ThBiTe (thorium bismuth telluride) in P4/nmm, no. 129 was studied in r²SCAN, where its C$_{33}$ equals 122.3 GPa, its C$_{44}$ equals 30.44 GPa, its Poisson's ratio (Hill) equals 0.312, its longitudinal acoustic velocity (polycrystalline average) equals 3.317 km s⁻¹, its S-wave velocity of the polycrystalline material equals 1.735 km s⁻¹ and its θ$_{D}$ from elastic constants equals 182.9 K.